Crystal & Symmetry & Case & Theory & Remark & Result \\
\hline
NbC & Fm-3m & Ga on Nb's site, rich limits set by the pure elements or spontaneous vacancies, ignoring other compounds & DFT (r2SCAN) & not checked against measurements & solution energy (Nb-rich, Ga from bulk Ga) 2.67 eV; solution energy (C-rich, Ga from bulk Ga) 2.60 eV \\
Al(N(CH$_3$)$_2$)F$_2$ adspecies on the (110) surface of Al/Ru-terminated RuAl & - & - & rev-vdW-DF2 & this method missed its lab check on binding energies & harmonic free energy of adsorption at 10 Pa (200 °C) -0.92 eV; harmonic free energy of adsorption at 10 Pa (300 °C) -0.63 eV; harmonic free energy of adsorption at 10 Pa (400 °C) -0.35 eV \\
Pca2_1 Hf$_{0.5}$Zr$_{0.5}$O$_2$(111) ferroelectric capacitor with Ir(111) electrodes under short-circuit boundary conditions & - & 6 cation planes thick, ordered alloy, fcc Ir strained to fit the film, abrupt single-domain model, polarization counted from cubic fluorite, with 1 O removed for each outermost cation at its top interface, polarized away from the top interface & TASK on r2SCAN+rVV10 geometries & not checked against measurements & out-of-plane electric field in the film (negative if it opposes the polarization) 4.6 MV/cm \\
aqueous [WO(H$_3$SiO$_4$)(OH)$_2$(H$_2$O)$_2$] complex & - & distorted octahedral, doublet, ligand bound by 1 O, protonated at O ×3; ligand, in any protonation state: silicate & ωB97M-V/SMD//B3LYP-D4 with no outer waters & - & spin population on W 0.95 \\
isolated Cr adatom at the B-type step (triangular microfacet) on Pd(111) & - & - & transition-state theory on PBEsol & the same calculation in r2SCAN+rVV10 missed its lab check on barriers; the adatom is metastable, as it's lower once it enters or rearranges the surface; the prefactor is assumed, and may be tenfold off & rate per path of descending the step by exchange (25 °C) 1.1e+10 s⁻¹; rate per path of descending the step by exchange (100 °C) 3.2e+10 s⁻¹; rate per path of descending the step by exchange (250 °C) 1.1e+11 s⁻¹ \\
ZrSiO4 & I41/amd & N migration by the interstitial mechanism, path: the lowest for long-range travel, charge +3 & DFT (r2SCAN) & not checked against measurements & migration barrier 2.48 eV; migration volume (positive if pressure raises the barrier) 2.0 Å³; slope of the migration barrier with tensile biaxial strain in the (001) plane 18 meV/%; slope of the migration barrier with tensile strain under uniaxial stress along [100] (minimum over orientations) -32 meV/%; slope of the migration barrier with tensile strain under uniaxial stress along [100] (maximum over orientations) 48 meV/% \\
zinc oxide & - & substitutional gold on the zinc site, net spin 0 μB at charge +1 and 1 μB at charge 0 & DD-r2SCAN & a lower electronic state was found; one vibration describes it poorly; such barriers missed their lab check, and real ones can be far lower & classical capture barrier from the configuration-coordinate curves (electron capture at charge +1) 0.00 eV; Marcus capture barrier (electron capture at charge +1) 0.02 eV; classical capture barrier from the configuration-coordinate curves (hole capture at charge 0) 0.01 eV; Marcus capture barrier (hole capture at charge 0) 0.01 eV \\
a free-standing (001) film of 6 cation layers cut from monoclinic (P21/c) Hf0.5Zr0.5O2 & - & Hf and Zr in alternate planes, 2×1 cell, bare, doped with 1 Ca for Hf and 1 O vacancy per 53 Å² cell, dopants in the outermost cation layer at the face with the lower vacuum level before doping & LDA on r2SCAN+rVV10 geometries & not checked against measurements & solution energy (taking up rock-salt CaO and giving off monoclinic HfO2) -1.209 eV per Ca; change on doping in the vacuum-level step (face with the higher vacuum level before doping minus face with the lower vacuum level before doping) 0.91 eV \\
substitutional chlorine impurity (Cl_O) in an amorphous oxide of Ga and Zn in the atomic ratio 5:1 & - & at an O site originally bonded to Ga at 1.87 Å, Ga at 1.93 Å, Ga at 1.95 Å & HSE06 (relaxed in HSE06) & a learned potential made the glass; not checked against measurements; one site in one model; includes a lasting rearrangement of the glass & Fermi level, counted upwards from the conduction band minimum, at which the ion takes two electrons and parts into a neutral O vacancy and a distant ion (charge +1) -0.39 eV \\
amorphous mixed oxide of indium, gallium and zinc in the atomic proportions 3:2:1 & - & Ga atom (neighbours O at 1.83, 1.88 and 1.89 Å; H at 1.64 Å; nearest metal In at 3.08 Å; 1.64 Å from the defect) at an O vacancy holding two H (charge +2; as one H on metal and a hydroxyl; the missing O was bonded to 2 In and 2 Ga; nearest metals Ga at 1.7 Å, In at 2.3 Å, In at 2.4 Å, Ga at 2.6 Å and In at 3.5 Å) & LAK on r2SCAN geometries & such values missed their lab check; a learned potential made the glass & quadrupole coupling C_Q of ⁷¹Ga -18.0 MHz; field-gradient asymmetry η 0.61 \\
diamond (carbon) & - & calcium substitutional, charge +2, 2 unpaired electrons, no free-carrier scattering & HSE06 (partly with r2SCAN force constants) + T-matrix and Boltzmann transport & the same calculation in r2SCAN missed its lab check on dopants that give free carriers; leaves out scattering by the defect's spin or reorientation; may not be converged in the phonon mesh; rough, as its spin state depends on the k-points & threshold defect concentration (lowering the lattice thermal conductivity at 300 K by 10%) 1.2e+18 cm⁻³; threshold defect concentration (lowering the lattice thermal conductivity at 300 K by 50%) 1.7e+19 cm⁻³ \\
rutile GeO2 & P42/mnm & Ag on Ge's site, charge 0, spin 1/2, about D2h symmetry, nucleus: O with 2 Ge at 1.86 to 1.90 Å and 1 Ag at 1.97 Å, 1.97 Å from the atom with the most spin, mean of 4 alike & hybrid DFT (HSE06) & - & net p spin on the atom (in its PAW sphere) 0.033 electrons \\
reaction CoCp2* → Co(cyclo[CCHCHCHCH])(Cp)* + H* on Co/Si-terminated CoSi(100) precovered with 2.6 N(CH3)2 per nm² & - & 1.56 nm² cell & r2SCAN+rVV10//rev-vdW-DF2 & the same calculation in rev-vdW-DF2 missed its lab check on clean surfaces' barriers; the slab's lower magnetic state isn't used & energy of the transition state less that on the clean surface, both relative to the gas 0.53 eV \\
ScAl & No. 221 & substitutional gold on the aluminum site, rich limits set by the pure elements or spontaneous vacancies, ignoring other compounds & optB86b-vdW on r2SCAN geometries & not checked against measurements & solution energy (Sc-rich, Au from bulk Au) -1.38 eV; solution energy (Al-rich, Au from bulk Au) -0.42 eV \\
initially bare Si(111), with adatoms and rest atoms (2×2), after adsorbing 7.8 F per nm² & - & 1.53 nm² cell & RPBE//r2SCAN+rVV10 & a rebuilt layer, which a real surface needn't reach; r2SCAN+rVV10 missed its lab check on level shifts & shift of the vacuum level from the unmodified surface (against the potential deep in the slab) 1.16 eV \\
4H-silicon carbide & - & substitutional palladium on the silicon site, 4H polytype, charge 0, spin 1, on the hexagonal site of Si, about Cs symmetry, nucleus: C with 3 Si at 1.84 to 1.85 Å and 1 Pd at 2.10 Å, 2.1 Å from the atom with the most spin & r2SCAN on HSE06 geometries & the ground state is unsure & net spin on the atom (in its Voronoi cell) 0.319 electrons \\